Relaxed structures from a DFT study of these cases:
- MoO2Cl2 adsorbed on a full inhibitor layer of butanethiol (bound by BuSH → C4H9S* + ½ H2; 5.9 per nm²) on bare Mo(110)
- the reaction [C4H9S]* + MoO2Cl2 → Cl* + [C4H9S]MoO2Cl at a full inhibitor layer of butanethiol (bound by BuSH → C4H9S* + ½ H2; 5.9 per nm²) on bare Mo(110)
- the reaction MoO2Cl2 → MoO2Cl2* (between the inhibitors) at a full inhibitor layer of butanethiol (bound by BuSH → C4H9S* + ½ H2; 5.9 per nm²) on bare Mo(110)
- the reaction MoO2Cl2 → MoO2Cl* + Cl* at a full inhibitor layer of butanethiol (bound by BuSH → C4H9S* + ½ H2; 5.9 per nm²) on bare Mo(110)
- MoO2Cl2 adsorbed on a full inhibitor layer of butanethiol (bound by BuSH → C4H9S* + ½ H2; 5.9 per nm²), less one molecule per cell, on bare Mo(110)
- the reaction MoO2Cl2 → MoOCl2* + O* at a full inhibitor layer of butanethiol (bound by BuSH → C4H9S* + ½ H2; 5.9 per nm²), less one molecule per cell, on bare Mo(110)
- the reaction MoO2Cl2 → MoO2Cl2* (between the inhibitors) at a full inhibitor layer of butanethiol (bound by BuSH → C4H9S* + ½ H2; 5.9 per nm²), less one molecule per cell, on bare Mo(110)
- the reaction [C4H9S]* + MoO2Cl2 → Cl* + [C4H9S]MoO2Cl* at a full inhibitor layer of butanethiol (bound by BuSH → C4H9S* + ½ H2; 5.9 per nm²), less one molecule per cell, on bare Mo(110)

They can include metastable forms and reference structures, such as a clean host or a free molecule. Learned potentials proposed many of the starting structures, and made any amorphous part.

A slab (C32ClH72Mo88S8), relaxed in r2SCAN+rVV10 with the first 44 atoms held:
201
Lattice="12.9631 0 0 -6.1003 11.8623 0 0 0 32.5" pbc="T T F"
Mo 6.482 0 6
Mo 9.15 0.539 6
Mo 11.819 1.078 6
Mo 1.525 1.618 6
Mo 4.194 2.157 6
Mo 6.863 2.696 6
Mo 9.532 3.235 6
Mo -0.762 3.774 6
Mo 1.906 4.314 6
Mo 4.575 4.853 6
Mo 7.244 5.392 6
Mo -3.05 5.931 6
Mo -0.381 6.47 6
Mo 2.288 7.01 6
Mo 4.957 7.549 6
Mo 7.625 8.088 6
Mo -2.669 8.627 6
Mo 0 9.166 6
Mo 2.669 9.706 6
Mo 5.338 10.245 6
Mo -4.957 10.784 6
Mo -2.288 11.323 6
Mo 0 0 8.223
Mo 2.669 0.539 8.223
Mo 5.338 1.078 8.223
Mo 8.007 1.618 8.223
Mo 10.676 2.157 8.223
Mo 0.381 2.696 8.223
Mo 3.05 3.235 8.223
Mo 5.719 3.774 8.223
Mo 8.388 4.314 8.223
Mo -1.906 4.853 8.223
Mo 0.763 5.392 8.223
Mo 3.431 5.931 8.223
Mo 6.1 6.47 8.223
Mo 8.769 7.01 8.223
Mo -1.525 7.549 8.223
Mo 1.144 8.088 8.223
Mo 3.813 8.627 8.223
Mo 6.482 9.166 8.223
Mo -3.813 9.706 8.223
Mo -1.144 10.245 8.223
Mo 1.525 10.784 8.223
Mo 4.194 11.323 8.223
Mo 1.53 1.613 10.448
Mo 6.842 2.73 10.436
Mo 9.532 3.231 10.446
Mo 1.889 4.311 10.427
Mo -0.387 6.458 10.436
Mo 7.632 8.084 10.437
Mo -2.673 8.61 10.435
Mo 5.343 10.22 10.428
Mo -4.949 10.778 10.449
Mo 6.476 0.017 10.483
Mo 9.137 0.536 10.457
Mo 11.816 1.091 10.451
Mo 4.201 2.193 10.451
Mo -0.778 3.748 10.453
Mo 4.541 4.854 10.468
Mo 7.225 5.373 10.481
Mo 9.911 5.914 10.461
Mo 2.3 7.038 10.479
Mo 4.969 7.549 10.456
Mo 0.041 9.189 10.494
Mo 2.664 9.715 10.455
Mo -2.28 11.326 10.461
Mo 8.042 1.643 12.527
Mo 3.407 5.892 12.541
Mo 4.275 11.32 12.541
Mo 2.692 0.57 12.583
Mo 5.374 1.062 12.63
Mo 0.393 2.76 12.633
Mo 8.393 4.34 12.641
Mo -1.929 4.854 12.623
Mo 0.759 5.385 12.554
Mo 6.092 6.475 12.611
Mo 8.777 7.021 12.623
Mo -1.491 7.555 12.617
Mo 1.079 8.003 12.598
Mo 6.501 9.18 12.585
Mo -3.83 9.689 12.638
Mo -1.209 10.149 12.593
Mo -6.081 11.825 12.609
Mo 10.695 2.147 12.737
Mo 3.012 3.177 12.655
Mo 3.828 8.639 12.71
Mo 5.715 3.77 12.836
Mo 1.561 10.878 13.002
S 9.187 0.56 14.36
S -4.578 11.232 14.449
S -0.335 11.396 14.446
S -2.657 6.381 14.466
S 5.447 8.111 14.475
Cl 2.137 8.931 14.615
S -0.763 2.273 14.717
S 7.325 3.657 14.697
S 3.979 3.551 14.807
H 3.899 5.968 15.164
H 2.294 5.209 15.296
H -0.484 4.568 15.469
H -1.705 8.332 15.544
C 3.346 5.117 15.586
H 3.155 0.623 15.733
H 7.628 5.861 15.676
H 1.532 1.309 15.816
H 5.87 10.084 15.778
C 2.103 0.384 15.899
C -0.87 3.658 15.939
C -1.881 7.314 15.906
H 9.371 2.208 16.02
C 7.151 4.94 16.021
C 5.438 9.114 16.04
C 9.133 1.148 16.119
H 6.082 5.125 16.132
H -0.918 6.83 16.09
H -1.928 3.818 16.173
H 4.375 9.255 16.251
C -0.543 11.437 16.286
H 8.083 1.076 16.41
H 5.617 0.638 16.542
H -1.559 11.088 16.477
H 11.085 0.49 16.712
H -3.801 7.636 16.745
H 1.48 10.816 16.661
H 0.983 3.194 16.911
H 0.297 9.548 16.879
H 7.229 8.464 17.024
C 0.477 10.616 17.048
C 10.061 0.471 17.103
H 8.852 4.288 17.15
C 3.481 5.122 17.1
C -2.82 7.294 17.093
C -0.078 3.275 17.176
H 3.512 7.271 17.204
C 6.148 8.456 17.202
H -3.783 10.54 17.195
H 3.689 11.281 17.235
C -4.242 11.536 17.213
C 7.772 4.413 17.303
H 5.852 7.405 17.281
H -5.319 11.372 17.338
H 4.525 4.953 17.385
H -2.953 6.263 17.438
H -0.386 2.275 17.508
H 7.382 3.409 17.514
H 2.913 4.285 17.522
H 1.935 6.576 17.484
C 3.001 6.44 17.704
H -2.162 9.185 17.88
H 0.13 5.243 18.006
H 3.471 0.653 18.25
H 10.239 2.267 18.265
C -0.253 4.266 18.316
H 7.843 6.329 18.284
C -2.369 8.176 18.258
C 2.399 0.474 18.396
C 9.993 1.213 18.44
H 1.927 1.462 18.402
H -0.284 7.558 18.357
H 6.04 10.251 18.369
H -1.325 4.408 18.503
C 7.532 5.307 18.514
C 5.823 9.187 18.501
C 0.434 10.931 18.541
H 6.67 0.148 18.681
H 6.455 5.357 18.715
H 4.742 9.12 18.679
H 8.959 1.206 18.804
H -0.561 10.697 18.938
C -1.155 7.653 19.011
H -3.205 8.277 18.959
H 2.5 10.443 18.973
H 11.954 0.644 19.17
C 3.247 6.51 19.205
H 1.386 9.095 19.179
C 1.5 10.171 19.319
H 1.506 3.674 19.439
H 4.314 6.414 19.425
H -1.356 6.667 19.437
C 10.915 0.647 19.511
C 0.435 3.821 19.599
H 9.346 4.787 19.579
H 2.908 7.457 19.63
H 7.657 8.746 19.565
H 2.729 5.703 19.729
C 6.577 8.662 19.713
C -3.934 11.642 19.731
C 8.266 4.812 19.752
H -0.881 8.321 19.83
H -3.427 10.674 19.763
H 4.548 11.481 19.764
H 6.349 7.611 19.899
H -4.999 11.459 19.897
H 0.024 2.872 19.952
H 7.954 3.798 20.014
H 10.867 1.24 20.427
H 0.317 4.557 20.398
H 1.447 10.38 20.389
H 2.536 0.379 20.565
H 8.082 5.454 20.616
H 6.323 9.226 20.613

A molecule (C4ClH9MoO2S), relaxed in r2SCAN+rVV10:
18
C4ClH9MoO2S
C -0.545 -0.489 1.907
C -1.328 -1.019 0.713
C -1.649 0.043 -0.334
C -0.435 0.756 -0.913
S 0.649 -0.427 -1.826
H 0.455 -0.155 1.625
H -1.061 0.353 2.375
H -0.421 -1.264 2.664
H -2.272 -1.453 1.053
H -0.772 -1.834 0.24
H -2.228 -0.399 -1.15
H -2.279 0.82 0.114
H 0.151 1.241 -0.131
H -0.728 1.513 -1.64
Mo 2.722 0.336 -1.22
O 3.806 -0.907 -1.554
O 2.69 0.659 0.438
Cl 3.245 2.226 -2.36

A slab (C32Cl2H72Mo89O2S8), relaxed in r2SCAN+rVV10 with the first 44 atoms held:
205
Lattice="12.9631 0 0 -6.1003 11.8623 0 0 0 30" pbc="T T F"
Mo 6.482 0 6
Mo 9.15 0.539 6
Mo 11.819 1.078 6
Mo 1.525 1.618 6
Mo 4.194 2.157 6
Mo 6.863 2.696 6
Mo 9.532 3.235 6
Mo -0.762 3.774 6
Mo 1.906 4.314 6
Mo 4.575 4.853 6
Mo 7.244 5.392 6
Mo -3.05 5.931 6
Mo -0.381 6.47 6
Mo 2.288 7.01 6
Mo 4.957 7.549 6
Mo 7.625 8.088 6
Mo -2.669 8.627 6
Mo 0 9.166 6
Mo 2.669 9.706 6
Mo 5.338 10.245 6
Mo -4.957 10.784 6
Mo -2.288 11.323 6
Mo 0 0 8.223
Mo 2.669 0.539 8.223
Mo 5.338 1.078 8.223
Mo 8.007 1.618 8.223
Mo 10.676 2.157 8.223
Mo 0.381 2.696 8.223
Mo 3.05 3.235 8.223
Mo 5.719 3.774 8.223
Mo 8.388 4.314 8.223
Mo -1.906 4.853 8.223
Mo 0.763 5.392 8.223
Mo 3.431 5.931 8.223
Mo 6.1 6.47 8.223
Mo 8.769 7.01 8.223
Mo -1.525 7.549 8.223
Mo 1.144 8.088 8.223
Mo 3.813 8.627 8.223
Mo 6.482 9.166 8.223
Mo -3.813 9.706 8.223
Mo -1.144 10.245 8.223
Mo 1.525 10.784 8.223
Mo 4.194 11.323 8.223
Mo 11.791 1.097 10.424
Mo 1.536 1.595 10.443
Mo 6.836 2.725 10.441
Mo 1.882 4.336 10.433
Mo 7.254 5.378 10.437
Mo -3.056 5.949 10.442
Mo 7.606 8.091 10.448
Mo 2.658 9.726 10.439
Mo 5.362 10.223 10.427
Mo -2.306 11.338 10.425
Mo 0.394 11.846 10.439
Mo 9.146 0.543 10.451
Mo 4.183 2.16 10.457
Mo 9.542 3.232 10.465
Mo -0.774 3.773 10.465
Mo 4.55 4.856 10.461
Mo -0.381 6.47 10.482
Mo 2.296 7.002 10.456
Mo 4.965 7.545 10.46
Mo -2.656 8.615 10.458
Mo 0.014 9.165 10.467
Mo -4.948 10.78 10.457
Mo 7.989 1.61 12.548
Mo 5.327 1.047 12.57
Mo 0.373 2.652 12.57
Mo 3.073 3.247 12.594
Mo 8.4 4.33 12.647
Mo -1.933 4.8 12.606
Mo 6.139 6.485 12.587
Mo 8.783 6.979 12.64
Mo 1.138 8.061 12.621
Mo 3.849 8.65 12.568
Mo -3.793 9.698 12.569
Mo -1.129 10.242 12.578
Mo 4.236 11.274 12.58
Mo 6.849 11.858 12.571
Mo 10.656 2.118 12.697
Mo 5.759 3.751 12.706
Mo 0.81 5.409 12.662
Mo 3.396 5.886 12.673
Mo -1.533 7.558 12.713
Mo 6.511 9.17 12.691
Mo 2.652 0.519 12.781
Mo 1.541 10.798 12.751
S 9.135 0.513 14.344
S 4.638 7.245 14.34
S 3.997 1.969 14.388
S -0.408 4.056 14.359
S 0.207 9.502 14.427
S -4.864 11.001 14.41
S -2.845 6.728 14.649
S 7.233 3.683 14.69
H 7.336 5.957 15.567
H -2.687 8.933 15.653
H 0.858 0.859 15.988
C 7.158 4.975 16.015
C -2.967 7.952 16.045
H 0.306 11.29 15.964
H 4.023 3.608 16.081
C 0.137 10.224 16.137
C -5.128 11.643 16.142
C 9.111 0.671 16.186
C 3.921 2.522 16.164
C -0.259 4.23 16.19
H 1.846 4.66 16.161
C 4.436 7.341 16.165
H 10.233 2.491 16.341
H 0.826 6.081 16.262
H 3.369 7.512 16.325
H -4.023 7.981 16.329
H 11.217 1.03 16.388
H 8.152 1.146 16.414
H 6.138 4.939 16.407
H 6.324 8.341 16.376
H 4.932 9.414 16.37
H 2.905 2.298 16.5
H -1.203 4.677 16.513
H -0.898 10.091 16.459
H 6.874 11.229 16.455
H 5.962 2.054 16.59
H -0.205 3.208 16.57
C 0.935 5.053 16.628
H 4.7 6.364 16.572
H 3.015 11.511 16.569
C 10.273 1.469 16.735
H 9.173 4.71 16.691
C 5.294 8.447 16.744
H 2.13 9.676 16.734
H -3.052 11.556 16.677
H -1.04 7.487 16.858
C 4.984 1.943 17.072
C 8.158 4.633 17.103
C 1.111 9.65 17.141
C -4.025 11.313 17.121
H 4.82 0.87 17.218
C -2.085 7.493 17.193
H 0.884 8.595 17.327
H -4.019 10.238 17.317
H 8.02 3.584 17.393
H -2.332 6.455 17.44
H 8.202 6.558 18.077
H 1.961 1.291 18.232
H 5.157 3.738 18.248
C 1.063 5.032 18.151
H -1.999 9.39 18.204
H 1.19 11.505 18.223
C 10.225 1.48 18.264
H 3.188 5.457 18.307
C 8.018 5.51 18.342
H 2.161 6.892 18.341
C 5.284 8.418 18.268
C 1.891 0.215 18.433
C 4.985 2.67 18.417
C -2.226 8.347 18.448
C 1.034 10.444 18.446
H 1.164 3.993 18.487
H 5.641 10.541 18.515
H 10.199 0.446 18.626
H -0.617 1.773 18.603
H 9.284 1.936 18.588
H -1.556 3.266 18.604
H 0.129 5.401 18.591
H 5.728 7.476 18.604
H 4.251 8.412 18.628
H 7.101 9.545 18.596
H 6.985 5.462 18.702
C 2.235 5.852 18.668
H 0.877 0.044 18.807
H -3.273 8.335 18.777
H 0.016 10.368 18.844
H 7.032 2.189 18.938
C 11.393 2.216 18.901
H 3.993 2.6 18.877
C 6.044 9.587 18.874
H 9.996 5.063 19.119
H -2.18 11.766 19.14
H 3.059 10.134 19.152
H -0.282 7.853 19.281
C 6.035 2.145 19.385
C 8.957 5.08 19.46
C 2.032 9.992 19.498
C -3.205 11.683 19.508
C -1.331 7.88 19.587
H 5.844 1.106 19.662
H 1.912 8.933 19.739
H 8.711 4.072 19.806
H 2.279 5.85 19.758
H -3.362 10.651 19.828
H -1.607 6.877 19.916
H 11.336 2.182 19.991
H 5.99 9.583 19.963
H 6.051 2.743 20.297
H 8.891 5.755 20.314
H 2.806 0.46 20.387
O 5.158 5.285 20.364
H 1.917 10.556 20.425
H -1.408 8.543 20.452
O 6.99 7.299 21.02
Mo 5.611 6.447 21.518
Cl 3.887 7.906 21.849
Cl 5.986 5.445 23.524

A slab (C32Cl2H72Mo89O2S8), relaxed in r2SCAN+rVV10 with the first 44 atoms held:
205
Lattice="12.9631 0 0 -6.1003 11.8623 0 0 0 30" pbc="T T F"
Mo 6.482 0 6
Mo 9.15 0.539 6
Mo 11.819 1.078 6
Mo 1.525 1.618 6
Mo 4.194 2.157 6
Mo 6.863 2.696 6
Mo 9.532 3.235 6
Mo -0.762 3.774 6
Mo 1.906 4.314 6
Mo 4.575 4.853 6
Mo 7.244 5.392 6
Mo -3.05 5.931 6
Mo -0.381 6.47 6
Mo 2.288 7.01 6
Mo 4.957 7.549 6
Mo 7.625 8.088 6
Mo -2.669 8.627 6
Mo 0 9.166 6
Mo 2.669 9.706 6
Mo 5.338 10.245 6
Mo -4.957 10.784 6
Mo -2.288 11.323 6
Mo 0 0 8.223
Mo 2.669 0.539 8.223
Mo 5.338 1.078 8.223
Mo 8.007 1.618 8.223
Mo 10.676 2.157 8.223
Mo 0.381 2.696 8.223
Mo 3.05 3.235 8.223
Mo 5.719 3.774 8.223
Mo 8.388 4.314 8.223
Mo -1.906 4.853 8.223
Mo 0.763 5.392 8.223
Mo 3.431 5.931 8.223
Mo 6.1 6.47 8.223
Mo 8.769 7.01 8.223
Mo -1.525 7.549 8.223
Mo 1.144 8.088 8.223
Mo 3.813 8.627 8.223
Mo 6.482 9.166 8.223
Mo -3.813 9.706 8.223
Mo -1.144 10.245 8.223
Mo 1.525 10.784 8.223
Mo 4.194 11.323 8.223
Mo 11.798 1.092 10.433
Mo 6.841 2.72 10.445
Mo 1.887 4.344 10.431
Mo 7.261 5.365 10.428
Mo 2.314 6.999 10.43
Mo 4.974 7.55 10.45
Mo 7.606 8.096 10.442
Mo -2.657 8.608 10.445
Mo 0.005 9.167 10.446
Mo 2.649 9.722 10.435
Mo 5.358 10.223 10.427
Mo -2.313 11.344 10.42
Mo 0.398 11.848 10.434
Mo 9.131 0.538 10.459
Mo 1.544 1.611 10.451
Mo 4.185 2.168 10.458
Mo 9.552 3.239 10.498
Mo -0.769 3.755 10.462
Mo 4.553 4.859 10.464
Mo -3.041 5.942 10.46
Mo -0.394 6.459 10.503
Mo -4.958 10.779 10.46
Mo -1.167 10.277 12.544
Mo 5.308 1.056 12.559
Mo 7.984 1.595 12.605
Mo 0.4 2.726 12.585
Mo 3.05 3.27 12.627
Mo 0.848 5.429 12.588
Mo 6.133 6.453 12.576
Mo 8.765 6.988 12.591
Mo 1.185 8.054 12.594
Mo 3.82 8.648 12.553
Mo -3.811 9.688 12.562
Mo 4.215 11.284 12.578
Mo 6.827 11.845 12.556
Mo 10.648 2.1 12.689
Mo 5.762 3.766 12.707
Mo 8.372 4.31 12.65
Mo 3.442 5.92 12.664
Mo -1.466 7.592 12.748
Mo 2.627 0.512 12.759
Mo -1.908 4.855 12.791
Mo 6.495 9.159 12.765
Mo 1.497 10.757 12.766
S 5.045 7.639 14.347
S 0.042 9.268 14.335
S 8.97 0.272 14.369
S 3.978 1.921 14.365
S -1.026 3.226 14.419
S -2.797 6.467 14.441
S -4.878 10.932 14.37
S 7.221 3.547 14.659
H 7.444 5.695 15.79
H 1.4 0.666 16.11
C 7.231 4.681 16.139
C 8.968 0.395 16.215
H 11.925 1.68 16.194
C 4.116 2.265 16.18
C -0.989 2.771 16.208
H 4.279 3.344 16.236
C -2.738 6.986 16.212
C 5.008 7.523 16.192
H -2.693 8.077 16.16
H 2.205 9.253 16.244
C 0.087 9.483 16.17
C -4.801 11.441 16.155
H 6.144 1.592 16.27
H 1.141 2.947 16.313
H 7.12 7.905 16.297
H 0.038 10.565 16.313
H -2.742 10.886 16.336
H 4.943 11.736 16.324
H 9.01 1.47 16.402
H 4.963 6.455 16.417
H 7.994 0.029 16.546
H -0.645 6.602 16.479
H 4.063 7.974 16.495
H 3.135 2.048 16.606
H 6.223 4.651 16.562
H 9.259 6.702 16.631
H -0.832 9.042 16.558
H 7.187 11.195 16.578
H 11.061 3.155 16.669
H 9.251 4.241 16.677
H 1.326 7.796 16.657
H 6.12 9.274 16.748
C 6.208 8.186 16.841
C 1.327 8.885 16.79
H 3.873 10.453 16.826
H 4.973 0.421 16.868
C 5.225 1.486 16.858
C 0.268 3.251 16.904
H 0.296 4.344 16.935
C -3.67 10.786 16.914
C 4.021 11.536 16.882
H -1.694 5.302 17.01
C -1.591 6.39 16.993
H -3.873 9.714 17.004
C 8.254 4.138 17.122
H 8.08 3.063 17.233
H 2.868 0.594 18.196
H 0.378 1.583 18.248
C 10.269 0.125 18.336
H 10.396 1.215 18.35
C 5.445 1.987 18.284
C 0.355 2.676 18.316
H 5.659 3.06 18.251
C 6.327 7.769 18.305
C 1.432 9.242 18.27
C -3.493 11.399 18.302
H 6.352 6.679 18.354
C -1.55 6.922 18.423
H -1.451 8.012 18.397
H 1.461 10.332 18.37
H 7.511 1.36 18.495
C 8.232 4.758 18.513
H 8.414 5.834 18.454
H 8.467 8.076 18.488
H 3.566 9.018 18.474
H 6.268 11.499 18.531
H 2.494 2.966 18.552
H -1.493 10.612 18.589
H 0.545 6.457 18.753
H 2.668 7.545 18.823
H 5.422 8.053 18.848
H 0.526 8.915 18.791
H -4.448 11.383 18.837
H 4.517 1.897 18.856
H -0.563 2.92 18.865
H 7.23 4.651 18.943
O 4.268 5.159 18.897
H -2.508 6.722 18.913
C 2.655 8.632 18.933
H 3.237 11.786 18.876
C 6.558 1.259 19.02
H 10.266 4.209 19.029
C 7.543 8.347 19.008
H 7.501 9.438 19.046
H 6.341 0.193 19.112
C 1.567 3.171 19.09
H 5.19 10.251 19.148
C -2.438 10.685 19.134
C 5.33 11.329 19.062
H 1.524 4.25 19.242
C -0.422 6.318 19.243
C 9.256 4.115 19.439
H -0.569 5.244 19.379
H -2.759 9.671 19.382
H 9.049 3.05 19.568
H 6.685 1.659 20.027
H 7.609 7.974 20.031
H 2.695 8.858 20
H 1.637 2.697 20.071
H -2.243 11.214 20.069
H 5.445 11.729 20.071
H -0.355 6.767 20.235
H 9.251 4.578 20.426
Mo 4.439 5.249 20.594
O 5.801 6.156 21.036
Cl 4.559 3.154 21.511
Cl 2.541 6.084 21.564

A slab (C32H72Mo88S8), relaxed in r2SCAN+rVV10 with the first 44 atoms held:
200
Lattice="12.9631 0 0 -6.1003 11.8623 0 0 0 27.5" pbc="T T F"
Mo 6.482 0 6
Mo 9.15 0.539 6
Mo 11.819 1.078 6
Mo 1.525 1.618 6
Mo 4.194 2.157 6
Mo 6.863 2.696 6
Mo 9.532 3.235 6
Mo -0.762 3.774 6
Mo 1.906 4.314 6
Mo 4.575 4.853 6
Mo 7.244 5.392 6
Mo -3.05 5.931 6
Mo -0.381 6.47 6
Mo 2.288 7.01 6
Mo 4.957 7.549 6
Mo 7.625 8.088 6
Mo -2.669 8.627 6
Mo 0 9.166 6
Mo 2.669 9.706 6
Mo 5.338 10.245 6
Mo -4.957 10.784 6
Mo -2.288 11.323 6
Mo 0 0 8.223
Mo 2.669 0.539 8.223
Mo 5.338 1.078 8.223
Mo 8.007 1.618 8.223
Mo 10.676 2.157 8.223
Mo 0.381 2.696 8.223
Mo 3.05 3.235 8.223
Mo 5.719 3.774 8.223
Mo 8.388 4.314 8.223
Mo -1.906 4.853 8.223
Mo 0.763 5.392 8.223
Mo 3.431 5.931 8.223
Mo 6.1 6.47 8.223
Mo 8.769 7.01 8.223
Mo -1.525 7.549 8.223
Mo 1.144 8.088 8.223
Mo 3.813 8.627 8.223
Mo 6.482 9.166 8.223
Mo -3.813 9.706 8.223
Mo -1.144 10.245 8.223
Mo 1.525 10.784 8.223
Mo 4.194 11.323 8.223
Mo 9.144 0.541 10.445
Mo 11.798 1.095 10.438
Mo 1.545 1.604 10.442
Mo 6.833 2.721 10.435
Mo 1.883 4.345 10.435
Mo 7.26 5.367 10.432
Mo -3.05 5.948 10.444
Mo 2.306 7.002 10.447
Mo 2.646 9.721 10.429
Mo 5.357 10.222 10.435
Mo -2.309 11.338 10.425
Mo 0.387 11.843 10.433
Mo 4.184 2.165 10.457
Mo 9.554 3.234 10.484
Mo -0.78 3.765 10.473
Mo 4.551 4.858 10.469
Mo -0.384 6.47 10.487
Mo 4.973 7.548 10.451
Mo 7.607 8.095 10.45
Mo -2.66 8.616 10.452
Mo 0.009 9.167 10.458
Mo -4.953 10.779 10.467
Mo 7.968 1.597 12.54
Mo 3.819 8.643 12.549
Mo 5.32 1.048 12.564
Mo 0.397 2.704 12.579
Mo 3.052 3.27 12.624
Mo 8.382 4.318 12.635
Mo 0.85 5.42 12.6
Mo 6.138 6.452 12.573
Mo 8.783 6.979 12.609
Mo 1.154 8.063 12.621
Mo -3.797 9.691 12.578
Mo -1.144 10.244 12.568
Mo 4.22 11.265 12.568
Mo 6.85 11.839 12.562
Mo 5.759 3.76 12.712
Mo -1.896 4.841 12.695
Mo 3.435 5.921 12.674
Mo -1.499 7.54 12.7
Mo 1.533 10.795 12.744
Mo 2.64 0.523 12.761
Mo 10.62 2.074 12.751
Mo 6.49 9.152 12.754
S 9.122 0.531 14.339
S 5.01 7.631 14.346
S 4.02 1.985 14.38
S -1.008 3.331 14.383
S 0.185 9.477 14.4
S -4.841 11.005 14.411
S -2.805 6.562 14.555
S 7.221 3.704 14.698
H 7.468 5.966 15.569
H -2.509 8.662 15.702
H 1.385 3.983 15.751
H 1.284 0.906 15.999
H 4.274 3.653 16.017
C 7.208 5.004 16.02
H 0.378 5.396 15.954
H 0.172 11.216 16.005
C 9.077 0.941 16.142
H 8.963 2.027 16.144
C 4.072 2.587 16.144
C -2.714 7.652 16.066
C 0.194 10.131 16.138
C -0.661 3.536 16.188
C 4.854 7.699 16.196
C -4.859 11.685 16.152
H 11.199 0.823 16.346
C 0.573 4.396 16.363
H 6.186 5.058 16.407
H 3.903 8.204 16.38
H 8.16 0.499 16.538
H 6.08 1.956 16.507
H 3.056 2.472 16.533
H 4.771 6.662 16.528
H -3.726 7.635 16.481
H 6.959 7.959 16.518
H 6.041 9.453 16.515
H 2.302 9.982 16.486
H -2.779 11.306 16.497
H -0.51 2.529 16.587
H -1.554 3.974 16.643
H -0.758 9.82 16.575
H -5.839 11.429 16.563
H 9.197 4.59 16.678
H -0.686 7.29 16.658
C 10.309 0.507 16.902
C 6.017 8.41 16.853
C 5.114 1.931 17.024
H 1.389 8.576 17.007
C 1.368 9.672 16.971
C -3.732 11.183 17.027
H 4.26 11.275 16.961
C 8.185 4.579 17.103
C -1.693 7.165 17.073
H 4.865 0.879 17.192
H -1.826 6.089 17.237
H -3.856 10.11 17.203
H 7.978 3.538 17.377
H 3.074 5.042 17.424
H 1.996 6.42 17.597
C 1.013 4.501 17.818
C 2.216 5.421 17.984
H 8.337 6.473 18.111
H 2.639 1.119 18.174
H 10.223 2.21 18.205
H 1.254 3.499 18.198
H 5.48 3.711 18.167
H -1.697 8.97 18.239
C 10.31 1.122 18.301
H 1.247 11.332 18.336
C 2.407 0.066 18.362
C 5.227 2.663 18.363
H 0.18 4.865 18.429
C 8.142 5.427 18.366
C -1.803 7.895 18.408
C 5.918 8.344 18.375
C 1.286 10.238 18.387
H -0.511 1.132 18.593
H 5.846 7.295 18.681
H 4.984 8.814 18.694
H 1.41 0.057 18.812
H 9.415 0.793 18.841
H 7.245 2.003 18.805
H 7.13 5.4 18.786
H -2.813 7.756 18.811
H 8.035 8.522 18.813
H 0.34 9.926 18.842
H 7.177 10.056 18.791
H 4.25 2.677 18.859
H 3.39 10.184 18.879
H -1.698 11.274 18.913
H 10.157 4.943 19.008
H 2.512 5.52 19.031
H 0.235 7.501 19.044
C 11.553 0.778 19.104
C 7.092 9.006 19.078
H 5.55 11.559 19.235
C 6.267 2.052 19.293
H 2.516 8.719 19.327
C 2.444 9.809 19.274
C 9.141 4.951 19.413
C -0.782 7.433 19.438
C -2.696 11.347 19.354
H 5.991 1.036 19.582
H 8.909 3.933 19.736
H -0.955 6.394 19.725
H -2.995 10.342 19.661
H 11.533 1.234 20.096
H 6.381 2.64 20.206
H 6.989 8.963 20.165
H 3.481 0.102 20.251
H 9.14 5.592 20.298
H -0.829 8.04 20.346
H 2.336 10.189 20.292
